First-principles data

Calculations on a surface Zr atom (bonded to 6 O, and to O of the adsorbate; 1.6 Å below the adsorbate-free surface's top heavy atom) beside intact adsorbed CF3COOH on hydroxylated monoclinic ZrO2(-111), with 4.5 bridging OH per nm² (coverage 0.75 per nm²) with PBEsol ΔSCF on r²SCAN+rVV10 geometries (remark: its lab check passed, but had no case like this; at best metastable, as a reacted form is lower; a bond of the surface opens; less sure for a transition metal in a compound) yield a Zr 3d5/2 core-level shift with respect to the substrate line of 0.20 eV.
With r²SCAN ΔSCF on r²SCAN+rVV10 geometries, we obtain for a Zr atom (in C2H6NZr; bonded to N, and to 4 O of the surface) of the adsorbed product of the step O-H* + (O)2Zr(NMe2)2* → (O)3Zr(NMe2)* + HNMe2 (earlier: Zr(NMe2)4 binds at O-H and loses NMe2 as HNMe2, then the grafted group loses NMe2 as HNMe2 to another O-H) on amorphous SiO2 with 4.1 OH per nm² (coverage 0.69 per nm²) (remark: not checked against measurements; one small patch, and a learned potential made the glass; the surface is metastable, as it has a lower form; the product may have lower forms; less sure for a transition metal in a compound) a zirconium 3d5/2 core-level binding energy shift relative to Zr with 4 N neighbours in gaseous Zr(NMe2)4 of 2.52 eV, an initial-state part of the Zr 3d5/2 shift (relative to Zr bonded to 4 N in gaseous Zr(NMe2)4) of 2.65 eV and a final-state (screening) part of the Zr 3d5/2 shift (relative to Zr bonded to 4 N in gaseous Zr(NMe2)4) of -0.13 eV.
Calculations on a Zr atom (bonded to 4 N, and to 2 Al of the surface) of intact adsorbed Zr(NMe2)4 on bare Al(111) surface (at a coverage of 0.91/nm²) with r²SCAN ΔSCF on r²SCAN+rVV10 geometries (remark: not checked against measurements; less sure for a transition metal in a compound) yield a core-level Zr 3d5/2 binding-energy shift (relative to Zr bonded to 4 N in gaseous Zr(NMe2)4, after adding the adsorbate-free surface's work function) of -0.71 eV, an initial-state part of the Zr 3d5/2 shift (relative to Zr bonded to 4 N in gaseous Zr(NMe2)4, after adding the adsorbate-free surface's work function) of 1.99 eV and a final-state (screening) part of the Zr 3d5/2 shift (relative to Zr bonded to 4 N in gaseous Zr(NMe2)4, after adding the adsorbate-free surface's work function) of -2.70 eV.